DFT results

| Crystal | Space group | Theory | Result |
|---|---|---|---|
| C12H14CdCl2N2 | No. 14 | r2SCAN+rVV10 | electron mass (at 9° from c) 2.2 m_e; electron mass (at 9° from the normal to the bc plane) 4.1 m_e; electron mass (along b) 9.8 m_e |
| HgBiTeI | No. 156 | r2SCAN+rVV10 | electron mass (in the ab plane) 0.22 m_e; electron mass (along c) 0.64 m_e |
| MgMnFeO4 | P4122 | r2SCAN+U | electron mass (in the ab plane) 0.83 m_e; electron mass (along c) 1.4 m_e |
| C19H12O2S | P-1 | r2SCAN+rVV10 | electron mass (at 12° from the normal to the bc plane) 4.4 m_e; electron mass (at 7° from [1−1−1]) 7.2 m_e |
| C16H14N2O10 | No. 2 | r2SCAN+rVV10 | electron mass (at 6° from [110]) 1.3 m_e; electron mass (at 6° from [1−10]) 22 m_e |
| Hg4AsI5 | No. 64 | r2SCAN+rVV10 | electron mass (along c) 0.19 m_e; electron mass (along b) 0.20 m_e; electron mass (along a) 0.24 m_e |
| C17H16N2S3 | P-1 | r2SCAN+rVV10 | electron mass (at 23° from b) 2.4 m_e; electron mass (at 10° from [10−1]) 4.0 m_e; electron mass (at 13° from [1−11]) 5.2 m_e |
| Na2SbB3O8 | No. 14 | r2SCAN | electron mass (at 25° from a) 0.61 m_e; electron mass (along b) 0.69 m_e; electron mass (at 6° from [101]) 0.76 m_e |